α-tungsten monocarbide, +3% biaxial strain parallel to (11-20) by r2SCAN => strain normal to the (11-20) plane -1.427 %
hexagonal diamond elemental silicon, +2% biaxial strain parallel to (11-20) by HSE06 => strain normal to the (11-20) plane -0.831 %
HfZr2SiC4 (P3m1), -0.75% biaxial strain in the (11-20) plane by r2SCAN => strain normal to the (11-20) plane 0.747 %
Cd3ZnSTe3 (R3m), +3% biaxial strain in the (11-20) plane by HSE06 => strain normal to the (11-20) plane -2.265 %
hexagonal Al2PtHf6 (No. 189), -3% biaxial strain parallel to (11-20) by r2SCAN => strain normal to the (11-20) plane 2.513 %
hexagonal dilithium peroxide (No. 194), -1% biaxial strain parallel to (11-20) by r2SCAN => strain normal to the (11-20) plane 0.410 %
wurtzite gallium(III) phosphide (No. 186), +1.5% biaxial strain parallel to (11-20) by r2SCAN => strain normal to the (11-20) plane -0.696 %
rhombohedral Pb5S4Te (No. 166), +2% biaxial strain parallel to (11-20) by HSE06 => strain normal to the (11-20) plane -1.434 %
SrAlInSnO6 (R3), +2% biaxial strain in the (11-20) plane by r2SCAN => strain normal to the (11-20) plane -0.939 %
trigonal SnLaRbBr6 (No. 149), +1% biaxial strain parallel to (11-20) by r2SCAN => strain normal to the (11-20) plane -1.106 %
rhombohedral Al4InSbAs4 (No. 160), -0.5% biaxial strain parallel to (11-20) by HSE06 => strain normal to the (11-20) plane 0.310 %
rhombohedral Ga4ZnP4S (No. 160), +0.5% biaxial strain parallel to (11-20) by r2SCAN => strain normal to the (11-20) plane -0.263 %